Calculated properties

Al3CaGe2La2Pt (Amm2) | PBEsol | lowest optical phonon at the zone centre (negative if imaginary): 82.98 cm⁻¹ | electron-phonon coupling constant λ: 0.621 | electrons' mean free path at 300 K: 3.619 nm
CsLi2Sb (R-3m) | PET-MAD-S 1.6 (machine-learned potential) | lowest optical phonon at the zone centre (negative if imaginary): 35.51 cm⁻¹
wurtzite BP (P6_3mc), uniaxial strain ε = +0.8% along [11-20] | r²SCAN | lowest optical phonon at the zone centre (negative if imaginary): 224.0 cm⁻¹
Mg3S2SeTe3Zn3 (Cm), uniaxial strain ε = -1% along [010] | r²SCAN | lowest optical phonon at the zone centre (negative if imaginary): 39.45 cm⁻¹ | mean electronic relative permittivity: 5.602 | long-wavelength refractive index (mean over directions): 2.367
Au3Cr (Pm-3m) | HSE06 | lowest optical phonon at the zone centre (negative if imaginary): 85.96 cm⁻¹
BiNbO4 (Cmc2_1), uniaxial strain ε = +0.75% along [010] | PBEsol | lowest optical phonon at the zone centre (negative if imaginary): -82.00 cm⁻¹ | mean electronic relative permittivity: 6.576 | long-wavelength refractive index (mean over directions): 2.564
AgPbSeF (P4/nmm), -1.5% biaxial strain in the (001) plane, other dimensions held | r²SCAN | lowest optical phonon at the zone centre (negative if imaginary): 39.32 cm⁻¹ | mean electronic relative permittivity: 8.573 | long-wavelength refractive index (mean over directions): 2.928
CdIn5 (P4/mmm) | PET-OMAD-S (machine-learned potential) | lowest optical phonon at the zone centre (negative if imaginary): 25.19 cm⁻¹